r²SCAN gives monoclinic Zr2TiGeO8 (space group Cm) (at 15 GPa) (remark: doubtful) a directional harmonic mean hole mass ⟨1/mh*⟩⁻¹ of 5.171 mₑ.
MS2 gives tetragonal Li2TaNbO6 (space group P4/m) (at 5 GPa) a directional harmonic mean hole mass ⟨1/mh*⟩⁻¹ of 1.758 mₑ.
GGA-PBE predicts that trigonal HfZrSiO6 (space group P3m1) (remark: doubtful) has a directional harmonic mean hole mass ⟨1/mh*⟩⁻¹ of 1.373 mₑ.
GGA-PBE predicts that an atomically thin sheet of ordered MoSe0.5S1.5 (+1.6% biaxial strain in its plane) has a directional harmonic mean hole mass ⟨1/mh*⟩⁻¹ of 2.400 mₑ, an elastic strain energy of 6.801 meV/atom and an average in-plane stress (tensile positive) of 2.349 N/m.
r2SCAN+rVV10 gives orthorhombic YScAl2N4 (space group Pmm2) (-4.5% uniaxial strain along [100], other dimensions held) a directional harmonic mean hole mass ⟨1/mh*⟩⁻¹ of 0.422 mₑ.
GGA-PBEsol gives corundum-type In2O3 (-2.4% biaxial strain in the (0001) plane, other dimensions held) (remark: doubtful) a directional harmonic mean hole mass ⟨1/mh*⟩⁻¹ of 1.247 mₑ.
GGA-PBEsol gives tetragonal K2Zn6O7 (space group P42/mnm) (-1.5% biaxial strain in the (100) plane) (remark: doubtful) a directional harmonic mean hole mass ⟨1/mh*⟩⁻¹ of 1.072 mₑ.
LDA predicts that orthorhombic ZrSiO4 (space group Cmmm) (at 3 GPa) has a directional harmonic mean hole mass ⟨1/mh*⟩⁻¹ of 1.637 mₑ.
rSCAN predicts that an atomically thin sheet of CdSeMoO6 (+3% biaxial strain in its plane) has a directional harmonic mean hole mass ⟨1/mh*⟩⁻¹ of 2.287 mₑ.
LDA gives monoclinic LaTaO4 (space group P21/c) a directional harmonic mean hole mass ⟨1/mh*⟩⁻¹ of 1.781 mₑ.
GGA-PBE gives tetragonal HgInGaTe4 (space group I-4) (+2.25% biaxial strain in the (001) plane, other dimensions held) a directional harmonic mean hole mass ⟨1/mh*⟩⁻¹ of 0.177 mₑ, an elastic strain energy of 4.947 meV/atom and a mean in-plane stress (negative in compression) of 0.935 GPa.
GGA-PBEsol predicts that trigonal InAlPAs (space group P3m1) has a directional harmonic mean hole mass ⟨1/mh*⟩⁻¹ of 0.177 mₑ, a G_VRH of 33.61 GPa, a Young's modulus E in the Hill approximation of 86.65 GPa, a C11 of 116.0 GPa and a C12 of 48.40 GPa.
GGA-PBEsol gives monoclinic ScGaAl2O6 (space group Cm) (on the lattice of LuGaAl2O6) (remark: doubtful) a directional harmonic mean hole mass ⟨1/mh*⟩⁻¹ of 3.574 mₑ.
PBEsol+D3 gives monoclinic ordered Ga0.75Al0.25N (space group Pm) (at 15 GPa) a directional harmonic mean hole mass ⟨1/mh*⟩⁻¹ of 0.541 mₑ.
GGA-PBE gives rhombohedral CdSnO3 (space group R32) (+3% biaxial strain in the (11-20) plane, other dimensions held) (remark: doubtful: the gap is so narrow that the bands may be inverted) a directional harmonic mean hole mass ⟨1/mh*⟩⁻¹ of 1.494 mₑ.
PBE+D3(BJ) gives rhombohedral ordered AlP0.5As0.5 (space group R3m) a directional harmonic mean hole mass ⟨1/mh*⟩⁻¹ of 0.291 mₑ.
GGA-PBEsol gives tetragonal ordered ZnS0.5Se0.5 (space group P-4m2) (+1% biaxial strain in the (001) plane) a directional harmonic mean hole mass ⟨1/mh*⟩⁻¹ of 0.266 mₑ.
GGA-PBEsol predicts that tetragonal ZnIn2GeO6 (space group I4/m) (remark: doubtful: the gap is so narrow that the bands may be inverted) has a directional harmonic mean hole mass ⟨1/mh*⟩⁻¹ of 0.730 mₑ.
GGA-PBEsol gives orthorhombic NaO (space group Immm) (-3.6% biaxial strain in the (010) plane) a directional harmonic mean hole mass ⟨1/mh*⟩⁻¹ of 2.660 mₑ.
AM05 gives Pb3ZrTi2O9 (space group P4/mmm) (remark: doubtful) a directional harmonic mean hole mass ⟨1/mh*⟩⁻¹ of 1.642 mₑ.
GGA-PBEsol predicts that Sn2HfS6 (space group P-3m1) (-3% biaxial strain in the (0001) plane) has a directional harmonic mean hole mass ⟨1/mh*⟩⁻¹ of 0.347 mₑ.
GGA-PBE gives tetragonal ZrWO5 (space group I4mm) (remark: doubtful) a directional harmonic mean hole mass ⟨1/mh*⟩⁻¹ of 1.602 mₑ.
r²SCAN predicts that trigonal Zn4SSeTe2 (space group P3m1) has a directional harmonic mean hole mass ⟨1/mh*⟩⁻¹ of 0.332 mₑ.
PBE+U predicts that monoclinic Hf2TiVO8 (space group Cm) (remark: doubtful) has a directional harmonic mean hole mass ⟨1/mh*⟩⁻¹ of 6.155 mₑ.